Computed values

Formula, Space group, Case, Functional, Remark, Result, experimental value
tialite (Al2TiO5), -, "point defect Pd_Ti, 1 in 6", GW (G0W0@r²SCAN), -, calculated max. energy gap near EF 3.591 eV; calculated energy separation between the highest filled and lowest empty states 3.591 eV, -
Y3AuZn2, P-3m1, "(11-20) surface, 12.5 Å film", r²SCAN, -, average nearest-neighbor distance 2.990 angstrom; z_max − z_min of the slab's atomic positions 10.11 angstrom; shortest interatomic distance d_min 2.882 angstrom, -
Mg7In2, P-31m, "neutral point defect H_i, 27-atom cell, In-rich", MS2, doubtful: it includes the strain energy of another functional's geometry, defect formation energy -0.11 eV, -
Ta2O5, Pmmn, "point defect Sb_Ta, 12.5% Sb", PBEsol, -, calculated max. energy gap near EF 2.216 eV; calculated energy separation between the highest filled and lowest empty states 2.216 eV, undoped Ta2O5 (phase not stated): band gap 4.2 eV (300 K)
NbW2MoCo8, P-4m2, "neutral point defect v_Co (site 2 of 2), 24-atom cell", BEEF-vdW, -, density of states within about 0.4 eV of the Fermi energy 1.550 states/eV per atom; spin polarisation of the electronic states near the Fermi level -18.77 %; M_tot per cell 17.57 μB; max. atomic spin moment ms 1.256 μB, -
SrLa2SnO6, R3, -, r²SCAN, -, volume per atom 15.8 Å^3/atom, -
ZrTiB4(11-20), P6/mmm, 4.6 Å film, GAM, doubtful, density of states within about 0.2 eV of the Fermi energy 0.416 states/eV per atom, -
Ba2AgIn3Sn4, C222, "Al substituting for Sn (site 1 of 3), 1 in 12", optB88-vdW, doubtful: it includes the strain energy of another functional's geometry, substitutional energy -0.08 eV, -
LaInO(100), P4/nmm, 6.1 Å film, SevenNet-0 (machine-learned potential), -, surface energy 0.54 J/m^2, -
Mg4YCu2, R-3m, -, HSE06, -, density of states within about 0.2 eV of the Fermi energy 0.281 states/eV per atom, -
MgCd2HgSe4, Pmm2, "neutral point defect v_Hg, 32-atom cell, from the pure elements", r²SCAN, -, defect formation energy 2.85 eV, -
SrLa2(110), I4/mmm, 13.2 Å film, AM05, -, calculated band gap 0.00 eV, -